Calculated properties

Q: What does HSEsol give for hexagonal MgBa3Te2S3 [P6_3/m]?
A: The formation energy per atom is -1.85 eV atom⁻¹.

Task: estimate the optB86b-vdW result for Ni2In-type PtCs2 [P6_3/mmc].
Answer: formation energy per atom 0.09 eV atom⁻¹

Q: What does r2SCAN+rVV10 give for orthorhombic OsSc3C4 [Immm]?
A: The formation energy per atom is -0.57 eV atom⁻¹.

Q: What does r2SCAN+U give for Tl4TiSnO6 [P-1]?
A: The formation energy per atom is -1.70 eV atom⁻¹.

Q: What does r²SCAN give for tetragonal SnInAu2Li4 [P4/mmm]?
A: The formation energy per atom is -0.44 eV atom⁻¹.

Task: estimate the r2SCAN+rVV10 result for orthorhombic CdHg2Se2S [Cmc2_1].
Answer: formation energy per atom -0.39 eV atom⁻¹

Q: What does r2SCAN+U give for Na2VO3 [Cmc21]?
A: The formation energy per atom is -2.25 eV atom⁻¹.

Task: estimate the r2SCAN+rVV10 result for cubic Sn4Cu3Rh4Zr4Li [P-43m].
Answer: formation energy per atom -0.65 eV atom⁻¹